Simulation summary

The adsorbed product of the step O-H* + AlEt3 → O-AlEt2* + C2H6 on OH-terminated m-HfO2(-111) (terminal OH: 2.3 nm⁻², bridging OH: 2.3 nm⁻²) (coverage 0.76 × 10¹⁴ cm⁻²) was studied in r2SCAN on r2SCAN+rVV10 geometries (remark: the product may have lower forms), where its change in vacuum level on adsorption (after minus before) equals -0.02 eV.
Within LAK on r2SCAN geometries, a Zn atom (bonded to 4 O; 3.34 Å from the defect) at an O vacancy holding one H (charge +1; as H on metal; the missing O was bonded to 4 In; nearest metals In at 2.1 Å, In at 2.2 Å, In at 2.2 Å, In at 2.4 Å and Zn at 3.5 Å) in amorphous In-Zn-O with In:Zn = 1:1 (remark: such values missed their lab check; a learned potential made the glass) is found to have a ⁶⁷Zn quadrupolar coupling constant C_Q of 24.8 MHz.
The removal of one surface atom as NH3(g) on AlN(10-10), with one NH2 on each top Al and one H on each top N, after adsorbing 8.6 HF per nm² (0.93 nm² supercell) was studied in HSE06//r2SCAN+rVV10 (remark: not checked against measurements; a rebuilt layer, which a real surface needn't reach; an upper bound), where its removal energy at the easiest site found, with any ligands taken from the surface equals 0.85 eV.
Within r2SCAN+rVV10, a free-standing (111) film of 5 cation layers cut from cubic P-43m ZrO2 (with 2 × (O replaced by NH) on each face per 45 Å² cell) (remark: not checked against measurements; the film left that phase as it relaxed, and what it became depends on the search) is found to have a mean bond distance from surface NH to its 3 neighbouring cations of 2.34 angstrom, a mean QTAIM charge of surface NH with 3 nearest-neighbour cations of -1.24 e, a mean bond length of surface oxygen with 3 cation neighbours of 2.20 angstrom, an average Bader charge of surface O_3c of -1.35 e, a mean bond length of surface oxygen with 4 cation neighbours of 2.21 angstrom and an average Bader charge of surface O_4c of -1.34 e.
Si_Nb in NbSi2(10-12) (Si termination, depth 4.1 Å) was studied in rev-vdW-DF2 (remark: this method missed its lab check on pure metals), where its substitution energy E_sub (Si on the Nb site, elemental solid reference states) equals 3.98 eV.
A neutral Al atom on Si's site in adsorbate-free 2×1-reconstructed Si(001) surface in a 4-dimer simulation cell (1.18 nm² supercell) was studied in r2SCAN+rVV10 (remark: this method missed its lab check; may include the trapping of the dopant's carrier), where its energy of the atom in the outermost layer relative to the ninth layer equals -1.23 eV, its E_seg(9→2), negative = favourable equals -0.59 eV, its segregation energy from layer 9 to layer 3 (between dimer rows), negative if favorable equals -0.46 eV, its segregation energy from the ninth to the third atomic layer (under a dimer row), negative if favourable equals -0.80 eV, its ΔE_seg (L9 → L4, trough site between dimer rows), <0 favourable equals -0.26 eV and its segregation energy to the 4th atomic layer from the 9th, under a dimer row (negative = energetically favored) equals -0.07 eV.
Within harmonic transition-state theory on RPBE//rev-vdW-DF2, CO* → C* + O* on Mo(321) is found to have a log10 of the rate constant of the forward reaction in s⁻¹ at 200 °C of 6.2, a log10 of the rate constant of the forward reaction in s⁻¹ at 300 °C of 7.3, a log10 of the rate constant of the forward reaction in s⁻¹ at 400 °C of 8.1, a log10(k_rev/s⁻¹) at 300 °C, per site at unit coverages of -2.8 and a log10 of the fraction of gas-phase collisions with the surface that lead to reaction at 300 °C of 0.0.
rutile TiO2 codoped with 1 Al_Ti and 1 Ta_Ti per 8 f.u. (film orientation: (101), in-plane lattice: clamped to MoO2, space group: P1, configuration: lowest in energy found, axes: ideal rutile cell) was studied in r2SCAN+rVV10 (remark: not checked against measurements; for one orientation of the dopants; undoped rutile TiO2 comes out much too soft; includes local shifts around the defects), where its site-averaged Ti polar displacement δa equals 0.036 angstrom, its mean polar off-centring of titanium along the b axis equals 0.004 angstrom and its c component of the average Ti polar displacement equals 0.017 angstrom.
Within r2SCAN meta-GGA, an In atom (bonded to 5 O; to 6 O without the defect; 3.79 Å from the defect) at an O vacancy holding two H (charge +2; as one H on metal and a hydroxyl; the missing O was bonded to 1 In, 1 Ga and 2 Zn; nearest metals Zn at 1.7 Å, Ga at 2.0 Å, Zn at 2.1 Å, In at 3.0 Å and Ga at 3.4 Å) in amorphous In-Ga-Zn oxide (In:Ga:Zn = 3:1:2) (remark: not checked against measurements; a learned potential made the glass; includes a lasting rearrangement of the glass; without the cell's charged background, about 0.2 eV higher per unit of positive charge; with the core hole its sign may differ) is found to have an initial-state In 1s binding energy relative to the average for indium in the defect-free film of 0.46 eV and an initial-state indium 1s core-electron binding energy minus that of the same atom without the defect of -0.04 eV.
A free-standing 1.07 nm thick (111) film of NiAl in Pm-3m (13 atomic layers, both faces Al-terminated, with 7.1 N atoms/nm² adsorbed in an ordered layer on the top face) was studied in r2SCAN meta-GGA, where its vertical distance of nitrogen above the slab's uppermost atom equals 0.21 angstrom, its smallest N adatom–Ni nearest-neighbour separation equals 1.90 angstrom and its smallest N adatom–Al nearest-neighbour separation equals 2.01 angstrom.
Within PBE0-D3(BJ)//ωB97X-D3(BJ), gaseous RhF4 (name: rhodium tetrafluoride) (remark: not checked against measurements; a ground state's spin is unsure) is found to have a first adiabatic ionization energy of 12.42 eV.
Within r2SCAN meta-GGA, Au in Fm-3m, No. 225 is found to have a bulk N(EF) of 0.270 states/(eV atom).
Within RPBE//r2SCAN+rVV10, the removal of one surface atom as SiBr4(g) on H-terminated Si(110) (one H per top Si atom) with 9.6 H per nm² replaced by Br (1.25 nm² supercell) (remark: not checked against measurements; a rebuilt layer, which a real surface needn't reach; an upper bound) is found to have a removal energy at the easiest site found, with any ligands taken from the surface of 1.65 eV.
Within RPBE, interstitial H at the coincidence interface of tetragonal MoSi2(110) with N-terminated TiN(111) (one solute atom per 0.71 nm², matched at 4:9 surface cells, rotated by 0.1°, TiN strained by 0.9% and 0.6%) (remark: the same calculation in r2SCAN missed its lab check; an idealized interface, with no sites tried inside the TiN; the fracture surfaces are metastable) is found to have a Rice-Wang ΔW_sep per solute, solute retained on the cleaved TiN surface (< 0 embrittling) of -1.10 eV.
Within r2SCAN+rVV10, tetragonal (P42/nmc) HfO2 with Sc on 6.25% of the cation sites, compensating vacancies on 1.56% of the O sites and uncompensated vacancies on 3.12% of the O sites (stress-free, one quasi-random Hf30Sc2O61 cell) (remark: not checked against measurements; the tetragonal cell is distorted, and is tetragonal only on average) is found to have an average high-frequency dielectric constant ε∞ of 5.03.
Within ωB97M-V//r2SCAN+rVV10, the reaction AlH3(NMe3) → AlH3* + NMe3 (AlH3(NMe3) = trihydrido(trimethylamine)aluminium) on SiOCH, modeled as methylated amorphous SiO2 with 2.8 Si-CH3 and 1.4 OH per nm² (surface cell area 1.45 nm²) (remark: r2SCAN+rVV10 missed its lab check on barriers; one patch of a glass that a learned potential made; the saddle may be that of another motion; the slab may have a lower form) is found to have a reaction barrier from the adsorbed state of 0.84 eV and a ΔETS (vs. separated reactants) of 0.04 eV.
Within PBE0-D3(BJ)/SMD//B3LYP-D4, the aqueous cleavage of the Si-C bond of Si(CH2SiH3)F2-CH2SiH3 (a cluster model of SiC or SiCO) by F⁻ (3 further explicit waters, etchant at 1 mol/L, associative path) (remark: this method missed its lab check; B3LYP-D4 and ωB97M-V disagree, so the saddle may be misplaced) is found to have a Gibbs free energy barrier at 25 °C (largest rise from the reactants or any preceding minimum) of 166.3 kJ mol⁻¹ and a log10 of the Eyring rate constant per bond (s⁻¹) at 25 °C and 1 M etchant of -16.3.
Within PBE0-D3(BJ) on r2SCAN+rVV10 geometries, one NH3 molecule in organosilicate glass (SiCOH) with two methyl groups to three Si (modelled as Si27C18O45H54) (remark: not checked against measurements; the glass is a bond-switching model) is found to have an E(host + gas) − E(host) − E(free gas) at the most stable site (median of 5 cells) of -0.38 eV.
The reaction [C5H7O2]* + Mo(NtBu)2(NMe2)2 → NMe2* + [C5H7O2]Mo(NtBu)2(NMe2) (Mo(NtBu)2(NMe2)2 = bis(tert-butylimido)bis(dimethylamido)molybdenum) at a full inhibitor layer of acetylacetone (enol) (bound by Hacac + OH* → C5H7O2* + H2O; 3.6 per nm²) on amorphous Al2O3 surface bearing 7.2 OH groups per nm² (1.11 nm² supercell, gas pressure 10 Pa) was studied in transition-state theory on ωB97M-V//r2SCAN+rVV10 (remark: not checked against measurements; a lower path may exist; crowded by its periodic images; from a constrained structure, not a true saddle; one patch of a glass that a learned potential made; the slab has a lower form; with estimated vibrations), where its common logarithm of the forward reaction rate coefficient (per second, from the adsorbed state) at 250 °C equals -46.2.
Within ωB97M-V//ωB97X-D3(BJ), the gas-phase dissociation Zn(allyl)Me⁺ → ZnMe⁺ + allyl (remark: not checked against measurements) is found to have a 0 K dissociation energy of 1.87 eV.
Within r2SCAN molecular dynamics, the C knock-on in SiC in P63mc, No. 186 (polytype 4H, site: one of the inequivalent positions, coordination: 4 Si, cell: 192 atoms at 0 K, recoil direction: [0.59 -1 0.41 -0.04], angle to bonded-neighbor direction: 34°, impact parameter: 0.4 Å to C lying 3.0 Å ahead) (remark: not checked against measurements; from the kinematics of one head-on collision with a free atom) is found to have a threshold Xe ion energy for any lasting displacement damage of 92.5 eV and a minimum electron kinetic energy to reach the recoil threshold for any residual lattice damage of 137 keV.
near-interfacial V_O defect with one F atom added, a-HfO2 on a-InGaZn4O7 (within non-crystalline HfO2, 5.4 Å from interface no. 1) was studied in HSE06 hybrid DFT (remark: one site in one model; not checked against measurements), where its binding energy Eb referenced to an isolated F atom, positive for a bound state, with the defect charge unchanged at +1 equals 7.11 eV.
An O atom (bonded to 2 In and 1 Zn; 3.50 Å from the defect) at interstitial H (charge -1; as a hydroxyl; nearest metals Zn at 2.4 Å, In at 2.6 Å, In at 2.6 Å, In at 2.9 Å and Zn at 3.2 Å) in reduced-density amorphous InGaZnO4 (ρ = 4.75 g cm⁻³) was studied in LAK on r2SCAN geometries (remark: such values missed their lab check; a learned potential made the glass; it may ionize in a larger cell; metals trap two of the electrons, and in HSE06 such forms are almost never as stable as charge +1), where its ¹⁷O quadrupole coupling C_Q (eQV_zz/h) equals 3.25 MHz.
Within BEEF-vdW on rescaled rev-vdW-DF2 geometries, a substitutional Ni impurity at a lattice site 1.8 Å beneath the (100) surface of Cu (remark: the same calculation in rev-vdW-DF2 missed its lab check on pure metals) is found to have a ΔE_subst with ferromagnetic Ni(s) as source and Cu(s) as sink of -0.02 eV and a segregation energy relative to the equivalent site 5.4 Å below the surface (negative if this site is favored) of 0.00 eV.
cerium-doped R3m InGaZnO4 with a dopant concentration of 3.1×10²¹ cm⁻³ (25% of the gallium sites) (crystal with separate Ga and Zn layers, periodically repeated neutral dopants, lattice parameters fixed at the undoped r2SCAN values) was studied in r2SCAN meta-GGA (remark: not checked against measurements), where its mean linear eigenstrain of the cell equals 1.910 %, its eigenstrain along the c axis equals 1.329 %, its in-plane lattice strain (⊥ c) on relaxing the cell equals 2.201 %, its (Δa/a)/N_dopant equals 6.23 Å³ and its theoretical strain-only band gap change ΔEg on doping equals -0.206 eV.
Within CCSD(T)//ωB97X-D3(BJ), gaseous MoFCl3 (name: trichlorofluoromolybdenum) (remark: not checked against measurements) is found to have a vertical IE of 9.09 eV, a first adiabatic ionization energy of 8.95 eV, an EA_ad of 2.70 eV and a vertical detachment energy of the anion of 3.60 eV.
A Zn atom (bonded to 4 O at 1.91 to 1.99 Å) in amorphous In-Ga-Zn oxide (In:Ga:Zn = 2:1:2) (defect-free, quenched sample 1) was studied in LAK on r2SCAN geometries (remark: such values missed their lab check; a learned potential made the glass), where its ⁶⁷Zn quadrupolar coupling constant C_Q equals -10.1 MHz.
regular germanium-germanium bond near the interface of GeO2 on Ge(001) (1.1 Å into the Ge from interface 1, total charge 0, reaction: Ge-Ge + HF → Ge-F + H-Ge) was studied in r2SCAN meta-GGA (remark: one path at one site in one model; not checked against measurements), where its formation energy of the initial state from the neutral site and gas-phase HF equals -0.26 eV and its FS energy referenced to the separated reactants, neutral site and gas-phase HF equals 1.00 eV.
Within ωB97M-V/SMD//B3LYP-D4, the aqueous cleavage of the Si-O bond of Si(OH)2F-OSi(OH)3 (a cluster model of SiO2) by OH⁻ with N(CH3)4⁺ (3 further explicit waters, etchant at 1 mol/L, its parts already together, associative path) (remark: this method missed its lab check) is found to have a Gibbs free energy barrier at 25 °C (largest rise from the reactants or any preceding minimum) of 43.1 kJ mol⁻¹ and a log10(k_Eyring/s⁻¹) per bond at 25 °C with 1 mol/L pre-associated etchant of 5.2.
Within RPBE//rev-vdW-DF2, CH3C(CH)CC(CH2)CH3 adsorbed on Ru(10-11) (remark: the same calculation in rev-vdW-DF2 missed its lab check) is found to have an E_form using CH4 gas and H2 gas as references of 6.82 eV.
A Zn atom (bonded to 5 O at 1.91 to 2.22 Å) in a-InGaZnO (In:Ga:Zn = 1:3:2) (quenched, defect-free, sample ID 3) was studied in LAK on r2SCAN geometries (remark: such values missed their lab check; a learned potential made the glass), where its ⁶⁷Zn quadrupolar coupling constant C_Q equals -16.9 MHz.
the gas-phase dissociative electron attachment e⁻ + HNEt2 → NHEt + C2H5⁻ (parent molecule: diethylamine) was studied in B2GP-PLYP-D3(BJ)//ωB97X-D3(BJ) (remark: not checked against measurements), where its thermodynamic threshold energy at 0 K equals 3.70 eV.